First-principles data

Si3Ge (P-4m2) with Bi on 2.08% of the Si sites (7.5×10²⁰ cm⁻³), ordered alloy, periodic array of neutral dopants, site beside 2 Si and 2 Ge, at the undoped r2SCAN lattice, site symmetry mm2, no spin-orbit coupling; r2SCAN meta-GGA (remark: the same calculation in HSE06 missed its lab check; another form is close in energy, and other methods may prefer it); calculated E_g(charged) − E_g(neutral) for the undoped host with as many extra electrons in jellium: -0.001 eV
O-deficient orthorhombic Pca2_1 ZrO2 with uncompensated vacancies on 1.56% of the O sites, epitaxial (111) film, 0% in-plane biaxial strain, Zr32O63 supercell, single domain, 1 = long axis, 3 = direction of P with fluorite as reference; r2SCAN+rVV10; clamped-ion e33: 0.67 C/m2; internal-strain contribution to the piezoelectric constant e33: -2.51 C/m2; clamped-ion elastic stiffness C33: 413 GPa